Computed values

| Crystal | Space group | Case | Theory | Remark | A$_{iso}$(²⁵Mg) [MHz] | ²⁵Mg axial hyperfine parameter b (A∥ = a + 2b) [MHz] |
|---|---|---|---|---|---|---|
| wurtzite ZnO | - | Mg$_{Zn}$-Cu$_{Zn}$, charge 0, spin 1/2, about C1 symmetry, nucleus: Mg with 4 O at 1.95 to 1.97 Å, part of the defect, 3.24 Å from the atom with the most spin | DFT-HSE06 | the isotropic part lacks core polarization | 0.23 | -0.13 |
| wurtzite AlN | P63mc | C on N's site next to Mg on Al's site, charge +1, spin 1/2, about C1 symmetry, nucleus: Mg with 3 N at 1.99 to 2.05 Å and 1 C at 2.37 Å, part of the defect, 2.37 Å from the atom with the most spin | DFT-HSE06 | this charge is never the stable one; the isotropic part lacks core polarization | -4.53 | -1.57 |
| rock salt MgO | - | Vac$_{O}$-B$_{Mg}$, charge +2, spin 1/2, about Cs symmetry, nucleus: Mg with 5 O at 2.03 to 2.10 Å, with the most spin | DD-PBE0 on HSE06 geometries | the isotropic part lacks core polarization | -18.1 | -1.92 |
| diamond (C) | - | C$_{i}$-Mg$_{C}$, charge -1, spin 1/2, about Cs symmetry, nucleus: Mg with 11 C at 1.88 to 2.58 Å, part of the defect, 3.57 Å from the atom with the most spin | DD-PBE0 on HSE06 geometries | the isotropic part lacks core polarization | -0.15 | 0.08 |
| monoclinic ZrO$_{2}$ | #14 | Mg$_{Zr}$-Ge$_{Zr}$, charge -1, spin 1/2, about C1 symmetry, nucleus: Mg with 6 O at 2.07 to 2.32 Å, part of the defect, 2.91 Å from the atom with the most spin | DFT-HSE06 | this charge is never the stable one; the isotropic part lacks core polarization | 0.22 | -0.17 |
| h-BN | - | Mg$_{B}$, at the measured lattice, charge +1, spin 1, about C3v symmetry, nucleus: Mg with 4 N at 1.99 to 2.11 Å, part of the defect, 1.99 Å from the atom with the most spin | r2SCAN on HSE06 geometries | the isotropic part lacks core polarization | 6.32 | 0.13 |